First-principles data

single platinum adatom supported on monolayer PtSe₂ in the 1T phase by transition-state theory on r²SCAN+rVV10 (remark: this method missed its lab check on barriers) => adatom hop rate per path along the easy diffusion direction at 25 °C 3.8e+10 s⁻¹